- HfNb2Sn [P21/m]: DFT-HSE06 density of electronic states g(E) within roughly 0.2 eV on either side of the Fermi level 0.613 states/eV per atom
- Ca6Pd5Ag(010) slab [Cmmm, orthorhombic], 7.4 Å film: DFT-PBEsol (remark: doubtful) density of electronic states g(E) within roughly 0.2 eV on either side of the Fermi level 0.325 states/eV per atom
- Sr2Mg6Sn3 [P-62m], (10-10) surface, 22.4 Å film: DFT-HSE06 density of electronic states g(E) within roughly 0.2 eV on either side of the Fermi level 0.233 states/eV per atom
- IrCo3Te8 [C2/m], sheet, 2 layers: DFT-PBEsol density of electronic states g(E) within roughly 0.2 eV on either side of the Fermi level 0.555 states/eV per atom